Simulation summary

compound  symmetry  system  functional  remark  result
monoclinic HfO2  P21/c  Ca on Hf's site next to interstitial Cu, charge 0, spin 1/2, about C1 symmetry, nucleus: Ca with 7 O at 2.19 to 2.40 Å and 1 Cu at 2.52 Å, part of the defect, 2.52 Å from the atom with the most spin  r2SCAN on HSE06 geometries  -  ⁴³Ca quadrupolar coupling constant C_Q 1.29 MHz; Voronoi spin population of the atom -0.003 electrons
amorphous In-Zn-O with In:Zn = 2:1  -  In atom (neighbours O at 2.08, 2.12, 2.12, 2.14, 2.21 and 2.54 Å; nearest metal Zn at 3.20 Å; 4.69 Å from the defect) at an O vacancy holding one H (charge 0; as H on metal; the missing O was bonded to 2 In and 1 Zn; nearest metals In at 2.1 Å, In at 2.2 Å, Zn at 2.8 Å, In at 3.5 Å and Zn at 3.7 Å)  DFT (r2SCAN)  a learned potential made the glass; it may ionize in a larger cell; this form is never the stable one in HSE06  l = 0 component of the spin population in the atom's PAW augmentation sphere 0.002 electrons; p spin population ρ_p inside the atom's PAW sphere 0.001 electrons; d-projected spin population within the atomic PAW sphere 0.001 electrons